Calculated properties

crystal & space group & case & method & remark & ΔE_sub [eV] \\
\hline
TaSiTe & P4/nmm, No. 129 & I at the Te position (I_Te), 1 in 8 & N12 & doubtful: it includes the strain energy of another functional's geometry & 0.93 \\
HfNi2Si2 & P4/nmm & Zr substituting for Hf, 1 in 8 & PET-OMat-S (machine-learned potential) & - & -0.30 \\
NpCo2 & Fd-3m & Ni substituting for Co, 1 in 16 & BEEF-vdW & doubtful: it includes the strain energy of another functional's geometry & -2.37 \\
LuFe4B & P6/mmm & O substituting for B, 1 in 6 & r2SCAN & doubtful & -0.72 \\
tetragonal strontium titanate & - & H at the O position (H_O) (6-fold site), 1 in 24 & PBEsol & - & 4.00 \\
CoCuIn₃ & P3m1, No. 156 & Sn at the In position (Sn_In) (next to 3 Co and 3 Cu), 1 in 18 & HSE06 & - & -0.03 \\
SrZn5 & P6/mmm & Al substituting for Zn (6-fold site), 1 in 30 & r2SCAN+SOC & doubtful: it includes the strain energy of another functional's geometry & 0.04 \\
Zr₂IrCo & P4/mmm, No. 123 & Ti at the Zr position (Ti_Zr), 1 in 16 & HSE06 & not the ground state & 0.18 \\
YZrZn & Cmcm & Hf substituting for Zr, 1 in 12 & PBEsol & - & 0.08 \\
LiZrPdIn & F4̄3m, No. 216 & Hg at the In position (Hg_In), 1 in 8 & optB88-vdW & doubtful: it includes the strain energy of another functional's geometry & 0.95 \\
Ca₅P₈ & C2/m, No. 12 & La at the Ca position (La_Ca) (site 1 of 3), 1 in 10 & HSE06 & doubtful: it includes the strain energy of another functional's geometry & 0.14 \\
hafnium trisulfide & P2₁/m, No. 11 & Sb at the S position (Sb_S) (site 3 of 3), 1 in 24 & rVV10 & - & 3.80 \\
Sr₃BSbO₃ & P6₃/mmc, No. 194 & P at the Sb position (P_Sb), 1 in 6 & PET-OMat-S (machine-learned potential) & - & 0.18 \\
BaCa₂Mg & C2/m, No. 12 & La at the Ba position (La_Ba), 1 in 8 & r2SCAN+SOC & doubtful: it includes the strain energy of another functional's geometry & -0.10 \\
Pb8Sn2S5Se5 & P-1 & Sb substituting for Sn, 1 in 4 & HSE06 & doubtful: it includes the strain energy of another functional's geometry & 1.16 \\
calcium metagermanate wollastonite & - & Pt at the Ge position (Pt_Ge) (site 2 of 3), 1 in 6 & MACE-MPA-0 (machine-learned potential) & - & 5.76 \\